Computed values

crystal & case & functional & remark & electric quadrupole coupling constant C_Q of the O-17 nucleus [MHz] \\
\hline
reduced-density amorphous InGaZnO$_4$ (ρ = 5.53 g cm⁻³) & O atom (bonded to 2 In and 2 Zn at 1.92 to 2.12 Å), no defects, quench #2 & r2SCAN with semicore states & such values missed their lab check; a learned potential made the glass & -1.50 \\